Computed values

| Formula | Theory | d(Re)_min at the bottom of the step [Å] | Bader partial charge at the base of the step [e] | Absolute Hirshfeld spin moment at the foot of the step [Bohr magnetons] |
|---|---|---|---|---|
| individual Mo adatom at the Re(0001) B-step with triangular microfacets | r2SCAN+rVV10 | 2.45 | 0.30 | 0.00 |